Compound; Space group; Case; Functional; EA [eV]
Sc2SiSe; R-3m; (11-20) surface, 3.8 Å film; BEEF-vdW; 4.11
YWN₃(001) slab; No. 15; 5.8-Å-thick slab; TM; 3.43
Zr2TiGeO8; Imm2; (010) surface, 9.9 Å film; DFT-LDA; 5.73
Hf₂ZrTi₂S₁₀; No. 12; two-dimensional structure, 1 monolayer; rev-vdW-DF2; 5.78